gas-phase ligand exchange Rh(EtCp)(cod) + AlH3 → RhH(cod) + AlH2(EtCp), cod: 1,5-cyclooctadiene / PBE0-D3(BJ)//ωB97X-D3(BJ) (remark: not checked against measurements; one step's saddle wasn't found in DFT) / 298 K enthalpy of the transition structure for elementary step 1 of 2 on the singlet PES relative to infinitely separated reactants: 4.2 kJ/mol
indium gallium oxide (amorphous, 1 In per 2 Ga), O atom (bonded to 1 In and 2 Ga; 2.79 Å from the defect) at an O vacancy (charge +2; the missing O was bonded to 1 In and 2 Ga; nearest metals Ga at 1.8 Å, In at 2.1 Å, Ga at 2.6 Å, Ga at 3.2 Å and In at 3.3 Å) / LAK on r2SCAN geometries (remark: such values missed their lab check; a learned potential made the glass; includes a lasting rearrangement of the glass) / ¹⁷O NMR quadrupolar coupling parameter C_Q: 5.08 MHz